DFT results

ZnCd2MgTe4 [Cm] by GGA-PBE -> K0 39 GPa
Ga2YN3 [P-3m1] by MACE-MPA-0 (machine-learned potential) -> K0 164 GPa
SrPbTi2O6 [Fm-3m], on the lattice of BaSrTi2O6 by GGA-PBEsol -> K0 170 GPa
In3P2As [Imm2] by GFN1-xTB (tight binding) -> K0 62 GPa